{"compound": "Zn2BaO3", "space_group": "Immm, no. 71", "method": "HSE06", "calculated smallest direct gap [eV]": 3.677, "shear modulus (Hill average) [GPa]": 56.16, "Young's modulus (Hill average) [GPa]": 146.5, "Poisson's ratio (Hill average)": 0.304, "longitudinal speed of sound in a polycrystal [km/s]": 5.507, "transverse speed of sound in a polycrystal [km/s]": 2.923}
{"compound": "Au4Ba3Sr", "space_group": "P3m1, no. 156", "method": "PBEsol", "lowest optical phonon at the zone centre (negative if imaginary) [cm⁻¹]": 11.78}
{"compound": "YTiF6", "space_group": "Fm-3m", "method": "SevenNet-l3i5 (machine-learned potential)", "formation energy [eV/atom]": -3.72}
{"compound": "In4Ga2P3As3", "space_group": "P-4m2", "method": "PBEsol", "lowest optical phonon at the zone centre (negative if imaginary) [cm⁻¹]": 40.41}
{"compound": "Al6Cu3Co", "space_group": "P3m1, no. 156", "system": "under uniaxial strain of -1% in the [1-100] direction", "method": "MACE-MPA-0 (machine-learned potential)", "energy relative to the unstrained cell [meV/atom]": 0.775, "uniaxial stress, positive in tension [GPa]": -1.742}
{"compound": "Sb4Se3", "space_group": "R-3m, no. 166", "method": "PET-OMAD-S (machine-learned potential)", "volume [Å³/atom]": 27.3}
{"compound": "Sc6RuTe2", "space_group": "P-62m", "system": "-2.25% uniaxial strain along [1-100], other dimensions held", "method": "r²SCAN", "remark": "doubtful: the cells may differ in a second way, such as a distortion that only some of them made, so their differences needn't come from the stated change", "density of states within about 0.2 eV of the Fermi level [states/eV per atom]": 0.901}
{"compound": "PdPt2PTe", "space_group": "P21/m", "method": "PET-OMat-S (machine-learned potential)", "remark": "without LO-TO splitting", "highest zone-center phonon [cm-1]": 394}
{"compound": "Ti2PbGeO6", "space_group": "Fm-3m, no. 225", "system": "pressure: 8 GPa", "method": "r²SCAN", "hole mass (harmonic mean over directions) [m_e]": 0.437}
{"compound": "In2LiAgTe4", "space_group": "Fmm2, no. 42", "method": "LDA", "calculated band gap [eV]": 0.37}
{"compound": "Zn4Mg4S7Se", "space_group": "P3m1, no. 156", "method": "MACE-MPA-0 (machine-learned potential)", "shear modulus (Hill average) [GPa]": 22.43, "Young's modulus (Hill average) [GPa]": 59.81, "elastic constant C11 [GPa]": 93.53, "elastic constant C12 [GPa]": 46.44, "elastic constant C13 [GPa]": 37.87, "elastic constant C33 [GPa]": 107.9}
{"compound": "ReCr8", "space_group": "I4/mmm", "method": "PET-OMat-S (machine-learned potential)", "elastic constant C44 [GPa]": 106.9, "Poisson's ratio (Hill average)": 0.265, "longitudinal speed of sound in a polycrystal [km/s]": 6.452, "transverse speed of sound in a polycrystal [km/s]": 3.647, "elastic Debye temperature [K]": 527.0}
{"compound": "InBa4", "space_group": "I4/m, no. 87", "method": "PET-OMAD-S (machine-learned potential)", "formation energy [eV/atom]": -0.19}
{"compound": "Pb4GeS2Se3", "space_group": "R-3m", "method": "PET-OMat-S (machine-learned potential)", "shear modulus (Hill average) [GPa]": 26.02, "Young's modulus (Hill average) [GPa]": 66.04, "elastic constant C11 [GPa]": 78.97, "elastic constant C12 [GPa]": 24.10, "elastic constant C13 [GPa]": 38.03, "elastic constant C33 [GPa]": 71.48}
{"compound": "Ga5Co2Sr", "space_group": "Immm, no. 71", "method": "PET-OMat-S (machine-learned potential)", "remark": "without LO-TO splitting", "highest zone-center phonon [cm-1]": 319}
{"compound": "PbSn8", "space_group": "I4/mmm, no. 139", "method": "SevenNet-l3i5 (machine-learned potential)", "elastic constant C11 [GPa]": 47.88, "elastic constant C12 [GPa]": 43.33, "elastic constant C13 [GPa]": 45.47, "elastic constant C33 [GPa]": 49.21, "elastic constant C44 [GPa]": 3.73}